the As impurity occupying Si site 3 in atomic plane 2 of an amorphous Ti0.62(Si,Ge)0.38 contact to Si0.5Ge0.5 (sample 4, neighbouring atoms: 2 Ti, 1 Ge and 3 Si) was studied in r²SCAN, where its excess volume introduced by the dopant equals 5.45 Å3, its energy remaining after the dopant is removed equals 0.00045 eV and its absolute value of the volume change that persists after the dopant is removed equals 0.14 Å3.
the selenium dopant replacing silicon at site 1 of atomic plane 1 (coordinated by 4 Si) at the interface between silicon and amorphous Ti0.33Si0.67, sample 2 was studied in r²SCAN, where its excess volume introduced by the dopant equals 8.91 Å3, its energy remaining after the dopant is removed equals 0.00024 eV and its absolute value of the volume change that persists after the dopant is removed equals 0.054 Å3.
Si-site P at the junction of amorphous Ti0.50Si0.50 with Si (sample no. 17, layer 2, site no. 4, local environment: 3 Ti, 3 Si) was studied in r²SCAN, where its excess volume introduced by the dopant equals -1.92 Å3, its energy remaining after the dopant is removed equals 0.00044 eV and its absolute value of the volume change that persists after the dopant is removed equals 0.086 Å3.
Within r²SCAN, Sb for Si in plane 1 (site 2, with 2 Ti, 2 Ge and 2 Si as neighbours) at a contact of amorphous Ti0.33(Si,Ge)0.67 on Si0.5Ge0.5, sample 4 is found to have an excess volume introduced by the dopant of 9.52 Å3, an energy remaining after the dopant is removed of 0.00067 eV and an absolute value of the volume change that persists after the dopant is removed of 0.20 Å3.
Within r²SCAN, As_Si in the film at the a-Ti0.62Si0.38/Si interface (sample 1, site 9, neighbors: 7 Ti, 1 Si) is found to have an excess volume introduced by the dopant of 1.13 Å3, an energy remaining after the dopant is removed of 0.00033 eV and an absolute value of the volume change that persists after the dopant is removed of 0.16 Å3.
Within r²SCAN, P for Si in the film (site 3, with 3 Ti, 1 Ge and 2 Si as neighbours) at a contact of amorphous Ti0.50(Si,Ge)0.50 on Si0.5Ge0.5, sample 17 is found to have an excess volume introduced by the dopant of -2.34 Å3, an energy remaining after the dopant is removed of 0.00048 eV and an absolute value of the volume change that persists after the dopant is removed of 0.31 Å3.
Within r²SCAN, the Se_Si defect coordinated to 1 Ge and 3 Si at site 2 in plane 3 of Si0.5Ge0.5/a-Ti0.33(Si,Ge)0.67 junction sample 4 is found to have an excess volume introduced by the dopant of 12.4 Å3, an energy remaining after the dopant is removed of 0.0012 eV and an absolute value of the volume change that persists after the dopant is removed of 0.12 Å3.
the S-for-Ge substitution at site 3 in plane 1 of the a-Ti0.50(Si,Ge)0.50-on-Si0.5Ge0.5 contact (coordination 3 Ti + 2 Ge + 1 Si, sample 2) was studied in r²SCAN, where its excess volume introduced by the dopant equals 4.48 Å3, its energy remaining after the dopant is removed equals 0.0024 eV and its absolute value of the volume change that persists after the dopant is removed equals 0.78 Å3.